Calculated properties

amorphous Si3N4 with 4.3 NH2 and 4.3 NH per nm², reaction N-H* + SiMe3(NMe2) → N-SiMe3* + HNMe2 (first ligand exchange), slab model with a 1.16 nm² lateral cell by r2SCAN+rVV10 (remark: its edge-sharing tetrahedra may be unusually reactive; one patch of a glass that a learned potential made) → length of the newly formed Si-N bond in the product 1.74 angstrom